When KReO$_{4}$ (C2/m) is calculated with r2SCAN, of the electrons alone, at long wavelengths, the refractive index is 1.615 and the linear birefringence is 0.025. In the lab, KReO4 (tetragonal, I41/a) shows a refractive index of 1.643 (at 589 nm). When RbGeF$_{3}$ (Amm2) is calculated with r2SCAN, of the electrons alone, at long wavelengths, the refractive index is 1.578 and the linear birefringence is 0.106. When BaTeO3 (R3m) is calculated with r2SCAN, of the electrons alone, at long wavelengths, the refractive index is 2.114 and the linear birefringence is 0.115. When PbBeF$_{4}$ (Pnma) is calculated with r2SCAN, of the electrons alone, at long wavelengths, the refractive index is 1.653 and the linear birefringence is 0.033. Experimentally, PbBeF4 (phase not stated) has a refractive index of 1.612 (at 589 nm, least principal value). When Na2BaSnS4 (I-42m) is calculated with r2SCAN, of the electrons alone, at long wavelengths, the refractive index is 2.053 and the linear birefringence is 0.030. When galenobismutite (PbBi$_{2}$S$_{4}$) is calculated with r2SCAN, of the electrons alone, at long wavelengths, the refractive index is 3.497 and the linear birefringence is 0.410. When VReO6 (R3) is calculated with r2SCAN, of the electrons alone, at long wavelengths, the refractive index is 2.443 and the linear birefringence is 0.275. When LuTeCl (P2$_{1}$/m) is calculated with PBE, of the electrons alone, the refractive index is 2.103 and the linear birefringence is 0.614.